DFT results

Calculations on a germanium substitutional on antimony (Ge_Sb) (4-fold site) in Sr2Ir4InSb3 [C222, No. 21] (1 in 9) with DFT-r2SCAN yield a density of states within about 0.4 eV of the Fermi energy of 0.530 states/eV per atom.